{"compound": "amorphous InGaZnO4 (cooled at 270 K/ps)", "system": "O atom (bonded to 2 In and 1 Ga at 1.84 to 2.29 Å), defect-free, quenched sample 6", "method": "r²SCAN", "remark": "such values missed their lab check; a learned potential made the glass", "¹⁷O quadrupolar coupling constant C_Q [MHz]": 5.91, "ηQ": 0.63}